Calculated properties

HISS run on interstitial C near the interface of amorphous Al2O3 on amorphous InGaZn4O7, 1.8 Å into the amorphous InGaZn4O7 from interface 1, bonded to 3 O at charge +4, bonded to 1 O + 2 Zn at charge 0 (remark: one site in one model; the glass itself may hold the carrier; not converged with the cell's size; its depth differs with its charge; the same calculation in HSE06 missed its lab check) finished: transition level above valence band of amorphous InGaZn4O7 (+4/+2) = 3.10 eV